Calculated properties

* In3NaP4Sr (P-43m): HSE06@PBE calculated band-gap energy 0.85 eV
* antifluorite magnesium germanide (Fm-3m), using the Mg2Si cell parameters: WC (remark: doubtful: the gap is so narrow that the bands may be crossed or inverted) calculated band-gap energy 0.08 eV [observed: unstrained Mg2Ge (cubic, Fm-3m): band gap = 0.55 eV]
* Ge2N4Si (P2_1/m), ε_biax = +2.4% in the (001) plane: HSE06@PBE calculated band-gap energy 4.21 eV
* Pb3ZrTi2O9 (Pmm2), +3% biaxial strain in the (010) plane: GLLB-SC calculated band-gap energy 3.72 eV